Simulation summary

r2SCAN meta-GGA run on ReSnTeS₂Se [Cm, no. 8] finished: electronic DOS in a window of about ±0.4 eV centered on the Fermi energy = 0.372 states/eV per atom
BEEF-vdW run on InSbS₄ [P-1, no. 2] finished: electronic DOS in a window of about ±0.4 eV centered on the Fermi energy = 0.290 states/eV per atom
HSE06 hybrid DFT run on CdHgSe2 [P4/mmm], at 1.5 GPa finished: electronic DOS in a window of about ±0.4 eV centered on the Fermi energy = 0.266 states/eV per atom
LAK run on Ga2Al4N3As3 [Cm], +2% uniaxial strain along [010] finished: electronic DOS in a window of about ±0.4 eV centered on the Fermi energy = 0.053 states/eV per atom
HSE06 hybrid DFT run on MgTa₅O₁₂ [C2, no. 5] finished: electronic DOS in a window of about ±0.4 eV centered on the Fermi energy = 0.134 states/eV per atom
DFT (PBEsol) run on Zr8CoPd3 [P4/mmm], on the lattice of Ti8CoPd3 finished: electronic DOS in a window of about ±0.4 eV centered on the Fermi energy = 0.714 states/eV per atom
HSE06 hybrid DFT run on W3Se4 [P63/m], on the lattice of Nb3Se4 (remark: doubtful: the average over energy may be far from the value at the Fermi level itself, and can even change the other way) finished: electronic DOS in a window of about ±0.4 eV centered on the Fermi energy = 0.449 states/eV per atom
HSE06 hybrid DFT run on Y₂AsSb [P3m1, no. 156] finished: electronic DOS in a window of about ±0.4 eV centered on the Fermi energy = 0.114 states/eV per atom